First-principles data

At the HSE level, N on O's site in tetragonal YNbO4 (space group I41/a) (remark: further charges may be stable) shows a transition level (3+/1+) above Ev of 1.85 eV, a transition level (3+/1+) below Ec of 3.60 eV, a transition level (1+/1-) above Ev of 2.00 eV and a transition level (1+/1-) below Ec of 3.46 eV.